1. Hf6Fe16Si7 (Fm-3m): r²SCAN incompressibility 160 GPa
2. CuZnO(AsO4) (Pnnm): r²SCAN incompressibility 74 GPa
3. La2Pd4GeAs3 (P-4m2): r²SCAN incompressibility 117 GPa
4. Cu5Au6Ga (P2/m): r²SCAN incompressibility 152 GPa
5. ZrPd3Au4 (Immm): r²SCAN incompressibility 163 GPa
6. TiCr2Mn3 (P4/mmm): r²SCAN incompressibility 80 GPa
7. Ca2ZnMnO5 (Cmc21): r2SCAN+U incompressibility 101 GPa
8. Ba3Sc2O7 (I4/mmm): r²SCAN incompressibility 107 GPa